Calculations on tetragonal AgInS2 with DFT-LDA yield a maximum zone-centre phonon frequency ω_max of the modelled cell of 321.7 cm-1.

Calculations on Cs2AgInCl6 double perovskite (Fm-3m) with DFT (PBEsol) yield a maximum zone-centre phonon frequency ω_max of the modelled cell of 275.6 cm-1.

With rVV10, we obtain for LuScS2BrCl (Pmm2) a maximum zone-centre phonon frequency ω_max of the modelled cell of 344.8 cm-1 and a mixing enthalpy with respect to Pmm2 LuScS2Br2 and Pmm2 LuScS2Cl2 of 4.725 meV/atom.

With r2SCAN meta-GGA, we obtain for CdHg3SeS2Te (Cm) a maximum zone-centre phonon frequency ω_max of the modelled cell of 250.9 cm-1 and a mixing enthalpy with respect to R3m CdHg3Se3Te and R3m CdHg3S3Te of 2.072 meV/atom.

With PET-OMAD-S (machine-learned potential), we obtain for ordered Sn0.25Si0.25Ge0.5 (P-4m2) a maximum zone-centre phonon frequency ω_max of the modelled cell of 357.6 cm-1 and a mixing enthalpy with respect to F-43m SiGe and F-43m SnGe of 38.44 meV/atom.

With N12, we obtain for CdCl3 (C2) (remark: doubtful: it relaxed to a cell whose proportions differ from the given one's by over 8%) a maximum zone-centre phonon frequency ω_max of the modelled cell of 285.8 cm-1.

With HSE06 hybrid DFT, we obtain for Sr4HfPbO8 (P2/m) a maximum zone-centre phonon frequency ω_max of the modelled cell of 635.4 cm-1 and a mixing enthalpy with respect to Pbam Sr2HfO4 and Pbam Sr2PbO4 of 4.450 meV/atom.

With PET-MAD-S 1.6 (machine-learned potential), we obtain for Ti3GaB (Pm-3m) a maximum zone-centre phonon frequency ω_max of the modelled cell of 686.8 cm-1.

Calculations on AlIn2P3 (P6322) with PET-OMat-S (machine-learned potential) yield a maximum zone-centre phonon frequency ω_max of the modelled cell of 280.6 cm-1.

Calculations on Ba2CaSiO5 (P-42m) with MACE-MPA-0 (machine-learned potential) yield a maximum zone-centre phonon frequency ω_max of the modelled cell of 846.5 cm-1.

With r²SCAN+D4, we obtain for Cs3Tl2InO6 (C2/m) a maximum zone-centre phonon frequency ω_max of the modelled cell of 443.5 cm-1 and a mixing enthalpy with respect to R-3m CsTlO2 and R-3m CsInO2 of 0.286 meV/atom.

With PET-OMat-S (machine-learned potential), we obtain for CaPt5Bi6 (R32) a maximum zone-centre phonon frequency ω_max of the modelled cell of 160.8 cm-1.

With r2SCAN meta-GGA, we obtain for Ag3AlGa2S6 (P31m) a maximum zone-centre phonon frequency ω_max of the modelled cell of 389.2 cm-1 and a mixing enthalpy with respect to P3m1 AgAlS2 and P3m1 AgGaS2 of 1.580 meV/atom.

With N12, we obtain for KTlPbI4 (Cm) a maximum zone-centre phonon frequency ω_max of the modelled cell of 96.05 cm-1.

Calculations on Ca2LaYZn2 (Pm) with SevenNet-0 (machine-learned potential) yield a maximum zone-centre phonon frequency ω_max of the modelled cell of 151.8 cm-1 and a mixing enthalpy with respect to I4mm CaLaZn and I4mm CaYZn of 4.837 meV/atom.

With DFT (PBEsol), we obtain for CdO (F-43m) a maximum zone-centre phonon frequency ω_max of the modelled cell of 456.7 cm-1.

With MACE-MPA-0 (machine-learned potential), we obtain for RbNbO3 (P4mm) a maximum zone-centre phonon frequency ω_max of the modelled cell of 817.2 cm-1.

With rVV10, we obtain for Al2TeSeAt2 (P-1) a maximum zone-centre phonon frequency ω_max of the modelled cell of 371.8 cm-1 and a mixing enthalpy with respect to C2/m AlSeAt and C2/m AlTeAt of 3.665 meV/atom.

Calculations on GaAl3P2NAs (Pm) with r2SCAN meta-GGA yield a maximum zone-centre phonon frequency ω_max of the modelled cell of 613.1 cm-1 and a mixing enthalpy with respect to Pm GaAl3N3As and Pm GaAl3P3As of 115.1 meV/atom.

With GFN1-xTB (tight binding), we obtain for ordered Sn0.125Si0.375Ge0.5 (Pm) a maximum zone-centre phonon frequency ω_max of the modelled cell of 442.0 cm-1 and a mixing enthalpy with respect to Pmna SnGe and Pmna SiGe of 6.863 meV/atom.

With DFT (PBEsol), we obtain for RbNaS (P4/nmm) a maximum zone-centre phonon frequency ω_max of the modelled cell of 229.3 cm-1.

With N12, we obtain for Ba2TiSnO6 (Fm-3m) a maximum zone-centre phonon frequency ω_max of the modelled cell of 757.9 cm-1.

With r2SCAN meta-GGA, we obtain for AgAuSe (P21/m) a maximum zone-centre phonon frequency ω_max of the modelled cell of 227.6 cm-1.

Calculations on Sb2Se2S (C2/m) with rVV10 yield a maximum zone-centre phonon frequency ω_max of the modelled cell of 202.4 cm-1.